{"formula": "a free-standing (101) film of 6 cation layers cut from polar orthorhombic (Pca21) ZrO2", "case": "polar axis c, 1×2 cell, with 1 × (O²⁻ added on the positive face and O²⁻ taken off on the negative face) per 74 Å² cell", "xc": "one-shot HSE06 on r²SCAN+rVV10 orbitals and geometries", "remark": "this method missed its lab check; the k-mesh can miss a band edge", "IE from the bulk valence band edge (P⁺ face) [eV]": 7.60, "ionisation potential from the bulk valence band maximum at the negatively polarised face [eV]": 7.31}
{"formula": "Ir(111) slab with a p(2×2) array of O adatoms in threefold fcc positions (¼ monolayer)", "case": "Xe atom (bonded to Ir of the surface) of reacted XeF2 (split into Xe (on Ir) and 2 × F (on Ir)), adsorbate coverage of 0.98 per nm²", "xc": "RPBE ΔSCF on r²SCAN+rVV10 geometries", "remark": "not checked against measurements; other products may be lower", "work-function-corrected Xe 3d5/2 binding energy shift vs. Xe with 2 bonded F neighbours in XeF2 vapour (Φ of the adsorbate-free surface added) [eV]": -4.58}
{"formula": "Sc-doped SrTiO3 perovskite with 1 Sc on Ti sites and 1 interstitial hydrogen per 8 f.u.", "case": "lowest-energy config. found, stress σ = 0, s.g. P1", "xc": "DFT-LDA", "remark": "not checked against measurements", "calculated band-gap energy [eV]": 1.95}
{"formula": "B at the Σ3 (112)[1-10] symmetric tilt grain boundary in bcc W", "case": "one solute atom per 0.74 nm²", "xc": "DFT (PBEsol)", "remark": "only its sign in r2SCAN was checked against measurements", "change in Griffith work of interfacial separation per solute atom (Rice-Wang, negative if embrittling), solute at the energetically preferred site on either fracture surface [eV]": -1.02}
{"formula": "gas-phase reaction W(CO)3 → W(CO)2 + CO", "xc": "a collision-limit estimate on PBE0-D3(BJ)", "remark": "not checked against measurements", "upper limit of log10 k∞ (k∞ in s⁻¹) at 200 °C": -12.4, "upper limit of log10 k∞ (k∞ in s⁻¹) at 300 °C": -6.9, "upper limit of log10 k∞ (k∞ in s⁻¹) at 400 °C": -3.1}
{"formula": "wurtzite ZnO", "sg": "P63mc", "case": "Se on O's site, charge 0, atom: O with 4 Zn at 1.98 to 1.99 Å, 5.2 Å from the defect", "xc": "r²SCAN ΔSCF", "remark": "such values missed their lab check", "binding-energy shift of the O 1s photoemission peak from its position in the defect-free material [eV]": 0.03, "initial-state O 1s binding-energy shift with respect to the pristine crystal [eV]": 0.08, "final-state term of the O 1s CLS (referenced to the defect-free bulk) [eV]": -0.05}
{"formula": "the gas-phase dissociative electron attachment e⁻ + AlMe2(nPr) → AlMe(nPr) + CH3⁻", "xc": "r²SCAN-D4//ωB97X-D3(BJ)", "remark": "not checked against measurements", "thermodynamic threshold energy at 0 K [eV]": 3.39}
{"formula": "scandium trialuminide (Al3Sc)", "sg": "#221", "case": "free-standing (100) nanofilm (thickness 0.61 nm), ordered array of 6 chlorine adatoms per nm² on the upper face of 3 atomic layers ending in aluminum on both sides", "xc": "RPBE on rescaled r²SCAN geometries", "density of states at the Fermi energy per conductor atom [states/(eV atom)]": 0.486}
{"formula": "HBr adsorbed on hydroxylated monoclinic HfO2(-111) with 2.3 × 10¹⁴ terminal and 2.3 × 10¹⁴ bridging OH per cm²", "case": "not dissociated, surface concentration 0.76E14 cm-2", "xc": "r²SCAN+rVV10", "remark": "at best metastable, as a reacted form is lower in r2SCAN+rVV10", "shortest Br-Hf bond length between adsorbate and surface [angstrom]": 3.20, "d_min(H···O) for Br-H···O hydrogen bonds donated by the adsorbate [angstrom]": 1.67, "largest Br-H bond length change upon adsorption [angstrom]": 0.083}
{"formula": "gas-phase reaction TaCl3(OiPr)2 → TaCl3(OiPr) + OiPr", "xc": "ωB97M(2)//PBE0-D3(BJ)", "remark": "not checked against measurements", "BDE at 298 K [kJ/mol]": 425.6}
{"formula": "gas-phase dissociation SnHMe⁺ (rearranged) → SnMe + H⁺", "xc": "ωB97M-V//ωB97X-D3(BJ)", "remark": "not checked against measurements", "dissociation energy at 0 K [eV]": 8.91}
{"formula": "gas-phase dissociative electron attachment e⁻ + SbMe2(SMe) → SbMe2 + SMe⁻", "xc": "ωB97M-V//ωB97X-D3(BJ)", "remark": "not checked against measurements", "thermodynamic threshold energy at 0 K [eV]": 0.72}
{"formula": "w-AlN:In with In at 33.3% of cation sites", "case": "(0001) film, -2% biaxial strain, Al32In16N48 SQS cell, homogeneous polarization switching via the h-BN-like structure", "xc": "DFT-LDA", "remark": "not checked against measurements", "polarisation switching barrier [meV per formula unit]": 651.1, "energy of the switched state relative to the initial state, with the dopant sites unchanged [meV per formula unit]": -0.2, "c-axis spontaneous polarization, half the polarization change on switching [μC cm⁻²]": 137.4}
{"formula": "bare Mo(110)", "case": "reaction W(CO)6 → W(CO)5* + CO* (dissociative adsorption), 1.12 nm² cell", "xc": "transition-state theory on rev-vdW-DF2//r²SCAN+rVV10", "remark": "r2SCAN+rVV10 missed its lab check on barriers", "log10 of the rate coefficient in s⁻¹ for crossing the barrier out of the adsorbed state at 100 °C": 10.2, "log10 of the rate coefficient in s⁻¹ for crossing the barrier out of the adsorbed state at 200 °C": 10.6, "log10 of the rate coefficient in s⁻¹ for crossing the barrier out of the adsorbed state at 300 °C": 11.0, "log10 of the rate coefficient in s⁻¹ for crossing the barrier out of the adsorbed state at 400 °C": 11.2}
{"formula": "GaN (wurtzite), Ca content 4.17% and Ta content 2.08% of cation sites", "case": "cell relaxed to zero stress, single Ga45Ca2TaN48 SQS, all units switched together via the layered hexagonal phase", "xc": "HSE06 on r²SCAN+rVV10 geometries", "calculated band-gap energy (at the transition state) [eV]": 2.61}
{"formula": "amorphous Al2O3 with 7.2 F atoms/nm²", "case": "surface Al atom (bonded to F and 3 O; 1.6 Å below the adsorbate-free surface's top heavy atom) beside intact adsorbed H2S, adsorbate coverage of 0.90 per nm²", "xc": "HSE06 ΔSCF on r²SCAN+rVV10 geometries", "remark": "its lab check passed, but had no case like this; one small patch, and a learned potential made the glass; the surface is metastable, as it has a lower form; its calibration, in a metal, may not carry over; a bond of the surface opens", "binding energy Eb of the aluminum 2p3/2 level with respect to the vacuum level of the surface without adsorbates (calibrated to one measured line) [eV]": 81.07}
{"formula": "platinum silicide (PtSi)", "sg": "#62", "case": "platinum-on-silicon antisite (Pt_Si)", "xc": "PBEsol + defect scattering theory", "remark": "not checked against measurements; the crystal distorts easily, so it may depend on the cell", "isotropic average of the dilute-limit defect resistivity per at.% [μΩ cm per at.%]": 18.6, "a-axis residual resistivity per atomic percent in the dilute limit [μΩ cm per at.%]": 18.3, "residual resistivity increase per at.% of defects along [010], dilute limit [μΩ cm per at.%]": 16.4, "Δρ0,c per at.% in the dilute limit [μΩ cm per at.%]": 21.0}
{"formula": "a shorted capacitor of polar (Pca21) Hf0.5Zr0.5O2 (111) between Ru(0001) electrodes", "case": "6 cation planes thick, ordered alloy, hcp Ru strained to fit the film, abrupt single-domain model, polarization counted from cubic fluorite, with 1/2 O removed and 1/2 F added for each outermost cation at its top interface", "xc": "PBEsol on r²SCAN+rVV10 geometries", "remark": "not checked against measurements; such voltages were far off in lab checks, mostly with the wrong sign", "Vbi at D = 0 (top electron barrier minus bottom) [V]": -0.15}
{"formula": "cadmium sulphide (CdS)", "sg": "#186", "case": "inversion boundary (IDB* model) with (10-10) boundary plane, 3% out-of-plane compression, with work against the resulting constant stress counted in the energy, periodic array with 28 Å spacing", "xc": "r2SCAN meta-GGA", "remark": "not checked against measurements; a shift away from the gap comes only from the repetition", "calculated band-gap shrinkage [eV]": -0.023, "ΔE_VBM (E_VBM minus that of the perfect crystal) [eV]": -0.001, "conduction band minimum relative to that of the pristine bulk [eV]": 0.021}
{"formula": "amorphous In2O3", "case": "O atom (neighbours In at 2.08 Å (which has 6 O), In at 2.13 Å (6 O), In at 2.27 Å (5 O), In at 2.29 Å (6 O)), melt-quench model no. 4, without defects, 1 eV smearing, energy calibration from the experimental ZnO peak position", "xc": "LAK with a full core hole on r²SCAN geometries", "remark": "not checked against measurements; a learned potential made the glass", "O K-edge absorption cross section at the 1st of 3 peaks [Mb]": 1.23, "O K-edge XAS peak cross-section (peak 2 of 3) [Mb]": 0.54, "O K-edge XANES peak cross-section (peak 3 of 3) [Mb]": 0.87}
{"formula": "w-GaN:Gd with Gd at 33.3% of cation sites", "case": "film orientation (0001), -3% biaxial strain, Ga32Gd16N48 simulation cell, one quasi-random structure", "xc": "HSE06 on r²SCAN+rVV10 geometries", "remark": "this method missed its lab check; 4f levels left out", "calculated band-gap energy (counting any defect levels) [eV]": 2.94}
{"formula": "gaseous TeOF4", "case": "name: tetrafluorooxotellurium", "xc": "ωB97X-D3(BJ)", "distance between the tellurium and oxygen atoms [angstrom]": 1.749, "shortest center-to-ligand Te-F distance [angstrom]": 1.838, "longest Te(center)–F(ligand) distance [angstrom]": 1.855, "narrowest F–Te–F angle [degrees]": 84, "∠(F–Te–F)_max [degrees]": 160, "smallest F–Te–O valence angle [degrees]": 100}
{"formula": "4H-silicon carbide", "case": "defect pair of aluminum incorporated on the silicon sublattice and boron incorporated on the silicon sublattice (Al_Si–B_Si), 4H polytype, charge 0, Cs symmetry, local vibrational mode: the 3rd highest of 3, mostly of atoms other than the defect's B, in a phonon gap", "xc": "HSE06 at r²SCAN's lattice", "remark": "its lab check passed, but had no case like this; the structure may be metastable in r2SCAN", "harmonic frequency [cm^-1]": 675}
{"formula": "amorphous HfO2 on amorphous Al2O3", "case": "O atom (bonded to 4 Hf at 2.11 to 2.53 Å; 4.5 Å from the defect's centre; 3.4 Å into the amorphous HfO2 from the interface) at an O vacancy (charge +2; 4.1 Å into the amorphous HfO2 from the interface) in a stack", "xc": "HSE06 ΔSCF", "remark": "atoms' shifts narrowly missed their lab check; one small model of the interface", "O 1s chemical shift relative to the same atom in the absence of the defect [eV]": 0.35}